- rhombohedral K3La3HfSe8 in R-3m: r2SCAN+rVV10 E above hull 29 meV/atom, cohesive energy 4.87 eV atom⁻¹, mass density 4.58 g/cc, formation energy E_f calculated with spin–orbit coupling (SOC) -1.957 eV atom⁻¹
- monoclinic Mg4SiS6 in Cc: r2SCAN bulk modulus B_0 41 GPa
- triclinic C32H40Cl4N2Pd in P-1: r2SCAN+rVV10 principal component of the electric field gradient at the nitrogen site 0.36 ×10²¹ V/m², η of the EFG at N 0.71, unsigned quadrupole coupling constant (QCC) of N 0.179 MHz, frequency of the uppermost N NQR line 0.166 MHz
- tetragonal VAgZn2 in P4/mmm: r2SCAN V–Zn nearest-neighbor distance 2.73 Å, smallest silver–silver separation d_min 2.74 Å
- tetragonal YNiB4 in I4/mmm: r2SCAN shear modulus G 148 GPa, Young's modulus 354 GPa, ν 0.20, mass density 5.28 g/cc, K 196 GPa, Ranganathan–Ostoja-Starzewski anisotropy index 0.19
- hexagonal Ni6RhIr in P-6m2: r2SCAN net magnetization 0.9 μB/atom
- monoclinic Cs3Sc2ThTe6 in C2/m: r2SCAN+rVV10 5p-projected electron count per Cs site in the occupied bands 6.0, band center ε_5p − E_F of occupied Cs states -10.48 eV, 3d-projected electron count per Sc site in the occupied bands 1.7, band center ε_3d − E_F of occupied Sc states -3.08 eV, 6d-projected electron count per Th site in the occupied bands 2.5, 5f-projected electron count per Th site in the occupied bands 0.6
- monoclinic CaNb2O6 in C2/m: r2SCAN shifted to the HSE06 gap refractive index in the long-wavelength limit 2.00, ε_inf 4.00, real part of the complex refractive index at 589 nm 2.04, optical anisotropy Δn in the long-wavelength limit 0.150, optical anisotropy Δn (589 nm) 0.163, constringence 34; vs measured: CaNb2O6 (fersmite, Pbcn): refractive index 2.19 (at 589 nm, greatest principal value, natural mineral, about 6 wt% rare-earth oxides and 2 wt% TiO2)
- TaVSn in I4mm: r2SCAN enthalpy of formation 0.0 eV atom⁻¹
- tetragonal MgPd4Zn8 in I4/mmm: r2SCAN elastic stiffness C11 188 GPa, elastic stiffness C12 59.5 GPa, elastic stiffness C13 77.9 GPa, elastic stiffness C33 188 GPa, elastic stiffness C44 36.6 GPa, elastic stiffness C66 15.6 GPa
- monoclinic EuGe2VO7 in C2: r2SCAN+U on-site magnetic moment m_Eu 6.19 Bohr magnetons, on-site magnetic moment m_V 1.31 Bohr magnetons
- cubic ScHfCo2 in Fm-3m: r2SCAN on-site magnetic moment m_Sc -0.27 Bohr magnetons, on-site magnetic moment m_Hf -0.28 Bohr magnetons, on-site magnetic moment m_Co 1.23 Bohr magnetons